AuPdTi₆ (space group Pm3̄, cubic) by r2SCAN meta-GGA → bulk modulus 148 GPa